First-principles data

[r²SCAN ΔSCF] amorphous phase of InGaZnO4 (270 K/ps quench), In atom (with a share of the trapped electrons; neighbours O at 2.17, 2.25 and 2.48 Å; nearest metal Zn at 2.65 Å; 3.49 Å from the defect) at interstitial H (charge -1; as a hydroxyl; nearest metals Ga at 2.5 Å, Zn at 2.6 Å, Zn at 2.7 Å, In at 2.7 Å and Zn at 2.8 Å) (remark: not checked against measurements; a learned potential made the glass; it may ionize in a larger cell; metals trap two of the electrons, and in HSE06 such forms are almost never as stable as charge +1; includes a lasting rearrangement of the glass; without the cell's charged background, about 0.2 eV higher per unit of positive charge): In 3d core-level binding energy shift relative to the In average in the defect-free film = -0.26 eV